Rb2SrSnO4 (I-4), (100) surface
functional: DFT (r2SCAN)
remark: on (100), next to O, Rb and Sr
DFT-r2SCAN reaction barrier for H2 dissociation starting from the free molecule and clean surface: 0.01 eV
dissociation barrier of adsorbed H2 (r2SCAN): 0.17 eV
r²SCAN transition state energy for dissociative chemisorption of H2: 0.01 eV
r2SCAN energy of H2 fragments coadsorbed on neighboring sites: -0.33 eV

PbSi23 (P3m1, #156)
functional: DFT (r2SCAN)
density: 2.84 g/cm3
energy relative to the most stable decomposition products: 59 meV/atom
E_coh per atom: 4.53 eV/atom

Bi3Mn2SbSeS7 (Cm, #8)
functional: hybrid DFT (HSE06)
calculated minimum vertical gap between the valence and conduction bands: 1.92 eV

ScCu4Al (F-43m, #216)
functional: DFT (r2SCAN)
heat of formation: -0.31 eV/atom

Hf19C16As4 (0001) (P-3m1, #164)
functional: r2SCAN+rVV10
surface energy γ: 0.31 J/m^2

Li2MnW3O12 (P2/c, #13), element: O, u: Mn 0.7
functional: r2SCAN+U with 0.7 eV on Mn
formation energy of a surface O vacancy: 0.67 eV

TiW2Au (P42/mmc, #131)
functional: DFT (r2SCAN)
heat of formation: 0.13 eV/atom

Nb6Si5 (010) (Ccce, #68), slab: large
functional: BEEF-vdW, on RPBE's structures
adsorption energy ΔE_H calculated with the BEEF-vdW functional: -0.27 eV

Ti6BAs2 (P-62m, #189)
functional: DFT (r2SCAN)
density: 5.59 g/cm3
energy relative to the most stable decomposition products: -45 meV/atom
E_coh per atom: 5.33 eV/atom
DOS at E_F: 0.35 per eV per atom

W32Mo2N35 (Cmmm, #65)
functional: DFT (r2SCAN)
average volume per atom: 11.5 Å³ per atom

Tl2HfO3 (001) (P21, #4)
functional: r2SCAN+rVV10
surface energy γ: 0.35 J/m^2

K5YZr3Se8 (P3m1, #156)
functional: r2SCAN+rVV10
heat of formation: -1.57 eV/atom

Ba7Zn2In4Sn6Br2 (R-3m, #166)
functional: r2SCAN+rVV10
density: 5.66 g/cm3
energy relative to the most stable decomposition products: 26 meV/atom
E_coh per atom: 3.47 eV/atom
DOS at E_F: 0.18 per eV per atom

Ta2NF7 (C2/m, #12)
functional: hybrid DFT (HSE06)
calculated minimum vertical gap between the valence and conduction bands: 3.91 eV
calculated fundamental gap including spin–orbit effects: 3.85 eV
density: 5.59 g/cm3
energy relative to the most stable decomposition products: 69 meV/atom

BiInSn6Te8 (Pm, #6), H_i
functional: DFT (r2SCAN)
remark: may include the filling of a band
H–host binding energy for a single guest atom: -0.98 eV

Pd7Al (110) (Fm-3m, #225)
functional: DFT (r2SCAN)
work function φ: 4.73 eV

Sr5Ru3H16 (R3m, #160), gap: HSE06, wavelength: 589, thickness: 500
functional: r2SCAN with independent particles and HSE06's gap, at 589 nm
sub-direct-gap refractive index n(589 nm): 2.13
birefringence Δn at 589 nm for a photon energy below the direct gap: 0.000

Ag3Ge5As6 (I-4)
functional: DFT (r2SCAN)
density: 6.12 g/cm3
E_coh per atom: 3.26 eV/atom

CaGeO3 perovskite (Pnma)
functional: DFT (r2SCAN)
heat of formation: -2.47 eV/atom
experimental value: CaGeO3 (triclinic, P-1): formation enthalpy = -1285.3 kJ/mol, or -2.6642 eV/atom (298 K)

Zr2TaWC4 (10-10) (P63/mmc, #194)
functional: DFT (r2SCAN)
work function φ: 3.65 eV

RhZr24O47 (P1), neutral O vacancy, O-rich
functional: DFT-PBEsol
E_form: 4.18 eV

Sc3Ga5O12 (100) (P21/m, #11), different surface termination
functional: DFT (r2SCAN)
surface energy γ: 0.77 J/m^2

Be2Si2C3 (P42/nmc), interstitial H
functional: the study of a defect (r2SCAN, against HSE06's band edges)
defect formation energy for a midgap Fermi level, minimized over the allowed atomic chemical potentials: 1.55 eV

Ga2Ge2O7 (P-1)
functional: hybrid DFT (HSE06)
calculated energy band gap: 4.21 eV